Computed values

| Crystal | Symmetry | Case | Functional | Remark | Result |
|---|---|---|---|---|---|
| gas-phase dissociation FeCpH(CO)2⁺ → FeH(CO)2⁺ + Cp | - | - | ωB97M-V//ωB97X-D3(BJ) | not checked against measurements; a ground state's spin is unsure; a structure keeps a stray imaginary mode | 0 K dissociation energy 3.88 eV |
| bare, unpassivated (100) TiN | - | Cl atom (bonded to Ti of the surface; one of 2 alike) of the adsorbed product of the step HfCl3* → HfCl2* + Cl* (earlier: HfCl4 dissociates at its bond to Cl), coverage 0.86 per nm² | PBEsol ΔSCF on r2SCAN+rVV10 geometries | its lab check passed, but had no case like this; the product may have lower forms | Cl 2p3/2 binding energy (referenced to the Fermi level, calibrated to one measured line) 197.91 eV |
| the gas-phase dissociative ionization e⁻ + HC3N → NCC + CH⁺ + 2 e⁻ | - | parent molecule: cyanoacetylene | PBE0-D3(BJ)//ωB97X-D3(BJ) | - | thermodynamic threshold (T = 0 K) 20.31 eV |
| bare, unpassivated (110) NiAl | - | surface Al atom (bonded to 6 Ni and 2 Al, and to F of the adsorbate; 0.2 Å above the adsorbate-free surface's top heavy atom; one of 2 alike) beside intact adsorbed SiF4, coverage 1.08 per nm² | r2SCAN ΔSCF on r2SCAN+rVV10 geometries | its lab check passed, but had no case like this; partly dissociated, with a bond stretched by over 18% | XPS chemical shift of Al 2p3/2 from the substrate component 0.62 eV; initial-state contribution to the substrate-referenced aluminum 2p3/2 binding-energy shift 0.63 eV; Al 2p3/2 final-state shift vs. the substrate line -0.01 eV |
| bare C54-TiSi2(001) | - | C atom (bonded to H and 2 C; one of 4 alike) of intact adsorbed benzotriazole, coverage 0.64 per nm² | PBEsol ΔSCF on r2SCAN+rVV10 geometries | not checked against measurements; the thin slab distorts; the surface is metastable, as it has a lower form | core-level C 1s binding-energy shift (relative to C bonded to H and 2 C in gaseous benzotriazole, 1.38 and 1.41 Å from its heavy neighbours, after adding the adsorbate-free surface's work function) -1.90 eV |
| TiO₂ in the rutile structure with Ti partially replaced by Y and P (1 and 1, respectively, in 8 formula units) | - | lowest arrangement found, stress-free, space group P1, the ideal rutile cell's axes a ≤ b, single domain at 0 K and fixed strain | DFT-PBEsol | the same calculation in r2SCAN+rVV10 missed its lab check; the cell is polar, so this may be a frozen ferroelectric's response; undoped rutile TiO2 comes out much too soft | average static dielectric constant 46.9; static dielectric constant along a 45.8; static dielectric tensor component ε_bb 52.0; static dielectric constant along c 42.8 |
| a free-standing (100) film of 5 cation layers cut from antipolar orthorhombic (Pbca) HfO2 | - | indexed on a 10.0 × 5.2 × 5.0 Å cell, bare | r2SCAN+rVV10 | not checked against measurements | average metal–oxygen bond distance for O bonded to 2 cations on the side with the higher vacuum level 1.98 Å; avg. O Bader charge (bound to 2 cations, higher-E_vac face) -1.23 e; average metal–oxygen bond distance for O bonded to 4 cations on the side with the higher vacuum level 2.21 Å; avg. O Bader charge (bound to 4 cations, higher-E_vac face) -1.36 e |
| perovskite BaTiO₃:Ca (1 Ca_Ba per 8 f.u.) | - | stress-free | HSE06 on r2SCAN+rVV10 geometries | not checked against measurements | ΔE vs. 0.875 BaTiO₃ (perovskite) + 0.125 CaTiO₃ (perovskite) 58 meV per formula unit |
| oxygen-deficient m-HfO₂, S.G. P21/c, 3.12% of the oxygen sublattice vacant without charge compensation | - | clamped to the polar phase's (001) plane at -2% biaxial strain, in its own lowest orientation, Hf32O62 cell | r2SCAN+rVV10 | not checked against measurements | shortest lattice parameter of the pseudocubic cell 4.915 Å; pseudocubic lattice parameter b_pc, with a_pc ≤ b_pc ≤ c_pc 5.126 Å; max(a_pc, b_pc, c_pc) 5.319 Å |
| palladium monogermanide | Pnma | glide by [001] on the (010) slip plane, between atomic planes 1.78 Å apart, axes b < a < c | DFT-r2SCAN | not checked against measurements | unstable SFE with out-of-plane relaxation only 1190 mJ/m²; normalised shear displacement at the peak of the γ-line, out-of-plane relaxation only 0.29; theoretical shear strength from the maximum slope of the γ-surface slip path, with relaxation only perpendicular to the slip plane 11.89 GPa |
| clean AlAs(110) | - | reaction Zn(CH3)2(g) → ZnCH3* + CH3* (dissociative adsorption; ZnCH3 goes to the As atom and CH3 to the Al atom) at two bonded surface atoms (bare Al and bare As), 1.36 nm² cell | r2SCAN+rVV10 | this method missed its lab check on barriers; no saddle was found; the barrier from the intact adsorbed state is unknown | reaction barrier referenced to the starting point of the path 0.00 eV |
| non-polar orthorhombic (Pbcn) HfO2 with Al on 3.12% of the cation sites and Ta on 3.12% of the cation sites | - | stress-free, one quasi-random Hf30AlTaO64 cell | r2SCAN+rVV10 | - | mean q_B(Al) 2.60 e; mean q_B(Hf) 2.74 e; mean q_B(Ta) 3.06 e; mean q_B(O) -1.37 e |
| AlMe3 adsorbed on fluorinated bixbyite In2O3(111), with 10.1 F per nm² | - | coverage 0.56 per nm², intact | RPBE-D3//r2SCAN+rVV10 | not checked against measurements; partly dissociated, with a bond stretched by over 18%; one of several forms of this termination; at best metastable, as a reacted form is lower in r2SCAN+rVV10 | adsorption energy with respect to half a free trimethylaluminium dimer -1.37 eV |
| 2H-aluminum nitride | - | Niᵢ, charge +2, 2 unpaired electrons, no free-carrier scattering, 1e20 defects/cm³ | r2SCAN + T-matrix and Boltzmann transport | this method missed its lab check on dopants that give free carriers; the defect's scattering is probably a little low; leaves out scattering by the defect's spin or reorientation | average inverse relaxation time for phonon-defect scattering at 2 THz 0.75 ns⁻¹; average inverse relaxation time for phonon-defect scattering at 3 THz 4.9 ns⁻¹; average inverse relaxation time for phonon-defect scattering at 4 THz 22 ns⁻¹; average inverse relaxation time for phonon-defect scattering at 6 THz 180 ns⁻¹; average inverse relaxation time for phonon-defect scattering at 8 THz 120 ns⁻¹; average inverse relaxation time for phonon-defect scattering at 12 THz 150 ns⁻¹ |
| clean (0001)-oriented α-Al₂O₃ surface | - | Ga atom (bonded to 3 C, and to O of the surface) of intact adsorbed GaEt3, coverage 0.73 per nm² | HSE06 ΔSCF on r2SCAN+rVV10 geometries | its lab check passed, but had no case like this; its calibration, in a metal, may not carry over; at best metastable, as a reacted form is lower | Ga 2p3/2 core-level binding energy (CLBE, from the surface's pre-adsorption vacuum level, aligned to one measured peak) 1122.37 eV |
| the gas-phase dissociative electron attachment e⁻ + NFCl → NF + Cl⁻ | - | - | B2GP-PLYP-D3(BJ)//ωB97X-D3(BJ) | not checked against measurements | thermodynamic threshold (T = 0 K) -1.65 eV |
| amorphous In-Ga-Zn-O (In:Ga:Zn = 4:2:3) | - | O atom (bonded to 1 In and 3 Zn at 1.93 to 2.32 Å), defect-free, quenched sample 4 | r2SCAN with semicore states | such values missed their lab check; a learned potential made the glass | nuclear quadrupole coupling constant C_Q of ¹⁷O 3.10 MHz |
| the aqueous equilibrium [Al(H2O)6]³⁺ + NH2OH ⇌ [Al(NH2OH)(H2O)5]³⁺ + H2O | - | ligand, in any protonation state: hydroxylamine | ωB97M-V/SMD//B3LYP-D4 with 12 explicit outer waters plus a DLPNO-CCSD(T) correction found without them | the same calculation in ωB97M-V/SMD missed its lab check; the method's mean absolute error on like measurements is 2.3 log units | log10 of the stability constant at 25 °C 4.2 |
| the gas-phase dissociative electron attachment e⁻ + [TaCl5]2 → TaCl5⁻ + TaCl5 | - | - | r2SCAN-D4//ωB97X-D3(BJ) | not checked against measurements | thermodynamic threshold (T = 0 K) -1.73 eV |
| BaSn | Cmcm | r2SCAN structure, axes c < a < b | DFT-PBEsol | - | ρ₀λ product along a (constant mean free path approximation) 61.0 ×10⁻¹⁶ Ω m²; (ρ₀λ)_b, constant mean free path 150 ×10⁻¹⁶ Ω m²; ρλ along the c axis at constant λ 38.5 ×10⁻¹⁶ Ω m²; ratio λ/⟨σ⟩ of mean free path to direction-averaged conductivity (constant λ) 61.2 ×10⁻¹⁶ Ω m² |
| gaseous Ir(NH2)2 | - | name: diamidoiridium | ωB97M-V//ωB97X-D3(BJ) | - | contribution of iridium 5d atomic orbitals to the molecular orbital holding the excess electron in the relaxed anion 85 %; contribution of iridium 6s atomic orbitals to the molecular orbital holding the excess electron in the relaxed anion 11 %; r_rms of the extra electron's orbital in the relaxed anion 1.3 Å |
| fcc aluminum | - | V_Al-Si_Al pair, in the lowest form on its migration path | RPBE | a rival form or path lies close; the same calculation in PBEsol missed its lab check | minimum principal component of the elastic dipole tensor (positive = expansive) -4.2 eV; P_2, elastic dipole tensor eigenvalue with P_1 ≤ P_2 ≤ P_3 (positive for expansion) -3.5 eV; maximum eigenvalue of the elastic dipole tensor P_ij (positive = expansive) -3.5 eV |
| H-terminated Si(001)-(2×1) | - | band of the twist of BH2 bonded to Ge and Si (mixed with the Ge-B stretch of BH2 bonded to Ge and Si; the higher in wavenumber of 2 such; one mode per cell) at the reacting site after the step BH3(g) + H* → BH2* + H2(g) (at a surface Ge atom next to Si), 2.4 nm² cell | DFT-PBEsol | not checked against measurements; the product may have lower forms; rough, from few k-points | integrated IR absorption intensity per cell, summed over both in-plane polarisations 290 km/mol |
| aqueous oxidation of the Si-Si bond of SiF-Si at a corner of a ten-atom cage cut from silicon and capped with H, as on a (111) face (a cluster model of silicon) by H2O2 | - | 3 further explicit waters, etchant at 1 mol/L, multistep oxidation | ωB97M-V/C-PCM//B3LYP-D4 | this method missed its lab check | Δ‡G at 25 °C (greatest increase from the reactants or any preceding local minimum) 96.6 kJ mol⁻¹; log₁₀(k_TST/s⁻¹) per bond (25 °C, [etchant] = 1 M) -4.1 |
| amorphous Ta₂O₅ with 4.7 OH per 100 Å² of surface | - | reaction [C4H9S]* + Ru(tmm)(CO)3 → [C4H9S]Ru(tmm)(CO)2* + CO (Ru(tmm)(CO)3 = tricarbonyl(trimethylenemethane)ruthenium) at a full inhibitor layer of butanethiol (bound by BuSH + OH* → C4H9S* + H2O; 3.1 per nm²), less one molecule per cell,, 1.27 nm² cell | HSE06-D3(BJ)//r2SCAN+rVV10 | not checked against measurements; one patch of a glass that a learned potential made; the slab has a lower form | reaction energy to the adsorbed products, relative to the separated reactants 0.53 eV; reaction energy from the separated reactants to the separated products 0.69 eV |
| clean (0001) surface of ruthenium | - | surface Ru atom (bonded to H and 9 Ru, and to C of the adsorbate; level with the adsorbate-free surface's top heavy atom; one of 5 alike) beside intact adsorbed (2,4-dimethylpentadienyl)(ethylcyclopentadienyl)ruthenium, coverage 0.99 per nm² | PBEsol ΔSCF on r2SCAN+rVV10 geometries | its lab check passed, but had no case like this; partly dissociated, with a bond stretched by over 18% | Ru 3d5/2 binding energy (referenced to the Fermi level, calibrated to one measured line) 279.78 eV; XPS chemical shift of Ru 3d5/2 from the substrate component -0.21 eV |
| one Mo atom on a freestanding ML h-BN membrane with a single B-site vacancy (V_B) | - | at the transition state for passing through | r2SCAN+rVV10 | - | distance of the atom from the monolayer mid-plane 0.24 Å; net atomic charge of Mo from Bader analysis 1.48 e; local magnetic moment on the Mo atom from Hirshfeld partitioning 2.38 Bohr magnetons; total spin moment of the cell 3 Bohr magnetons; d_min(Mo–N) 1.89 Å; energy penalty for distorting the sheet 1.46 eV |
| amorphous In-Ga-Zn oxide (In:Ga:Zn = 4:1:1) | - | In atom (bonded to 6 O at 2.05 to 2.38 Å), defect-free, quenched sample 4 | DFT-r2SCAN | such values missed their lab check, which had only other elements; a learned potential made the glass; the sign means little, as η is near 1 | ¹¹⁵In C_Q -151 MHz; quadrupolar asymmetry parameter η_Q 0.99 |
| anatase TiO2 with 1 Dy for Ti and 1 F for O in 8 formula units | - | lowest arrangement found, stress-free | DFT-PBEsol | the same calculation in r2SCAN+rVV10 missed its lab check; the anatase cell is probably only metastable; these methods wrongly put other TiO2 phases below rutile | ΔE vs. rutile -80.3 meV per formula unit |
| Mg-substituted m-phase Hf₀.₅Zr₀.₅O₂ (P21/c) with a Mg cation fraction of 3.12% and a compensating O-vacancy fraction of 1.56% | - | clamped to the polar phase's (001) plane at 0% biaxial strain, in its own lowest orientation, one quasi-random Zr16Hf15MgO63 cell | DFT-r2SCAN | not checked against measurements | average clamped static dielectric constant 18.6; clamped static out-of-plane κ for the long axis along the film normal and the 2-fold axis in the film plane 15.8; mean electronic dielectric constant 4.66; lowest principal static dielectric constant at constant strain 15.4; ε_2^S (static, ε_1^S ≤ ε_2^S ≤ ε_3^S, principal values) 20.1; largest eigenvalue of the static dielectric tensor at fixed strain 20.4 |
| the aqueous cleavage of the Ge-Ge bond of GeH(GeH3)2-GeH3 (a cluster model of germanium) by OH⁻ | - | 3 further explicit waters, etchant at 1 mol/L, direct path with no adduct | ωB97M-V/SMD//B3LYP-D4 | this method missed its lab check; ωB97M-V's barriers for Ge and SiGe are far above those from measured etch rates | contribution of the gas-phase electronic energy to Δ‡G at T = 25 °C -5.4 kJ mol⁻¹; continuum solvation component of the Gibbs free energy barrier at 25 °C 71.8 kJ mol⁻¹; zero-point correction to the Gibbs free energy barrier at 25 °C -4.0 kJ mol⁻¹; thermal enthalpy contribution to the Gibbs free energy of activation at 25 °C -0.9 kJ mol⁻¹; entropic contribution (−TΔS‡) to the Gibbs free energy of activation at 25 °C 54.2 kJ mol⁻¹ |
| rutile TiO2 with 1 Al for Ti and 1 F for O in 8 formula units | - | lowest arrangement found, (110) film at +2% biaxial strain, space group P1 | DFT-PBEsol | not checked against measurements | softest optical mode frequency at Γ (24 atoms per cell, LO-TO splitting not included) 62 cm^-1; maximum optical phonon frequency at Γ (24-atom cell, LO–TO splitting neglected) 792 cm^-1 |